DFT results

Q: What does DD-PBE0 on HSE06 geometries give for a complex of a substitutional B dopant and a Cr interstitial defect in silicon (charge +1, spin 2, about Cs symmetry, nucleus: Si with 1 B at 2.19 Å, 3 Si at 2.38 to 2.45 Å and 1 Cr at 2.61 Å, 2.61 Å from the atom with the most spin)?
A: The net unpaired spin inside the atomic Voronoi polyhedron is 0.046 electrons.

Task: estimate the PBEsol on HSE06 geometries result for Cl on C's site in 4H-SiC (P63mc) (4H polytype, charge +2, spin 1/2, on the hexagonal site of C, about Cs symmetry, nucleus: Si with 4 C at 1.87 to 1.90 Å, 3.15 Å from the atom with the most spin, mean of 2 alike).
Answer: net unpaired spin inside the atomic Voronoi polyhedron 0.015 electrons

Task: estimate the PBEsol on HSE06 geometries result for a vacant Hf site in ferroelectric orthorhombic hafnium oxide (charge -1, spin 1/2, about C1 symmetry, nucleus: Hf with 7 O at 1.98 to 2.27 Å, 4.59 Å from the atom with the most spin) (remark: the state is in doubt; the electron may be partly the host's own).
Answer: net unpaired spin inside the atomic Voronoi polyhedron 0.001 electrons

Task: estimate the HSE06 result for a F interstitial defect in alpha-quartz silica (charge 0, spin 1/2, about C1 symmetry, nucleus: F with 1 Si at 1.62 Å, part of the defect, 3.64 Å from the atom with the most spin).
Answer: net unpaired spin inside the atomic Voronoi polyhedron 0.003 electrons and atomic p spin population ρ_p (PAW sphere) 0.003 electrons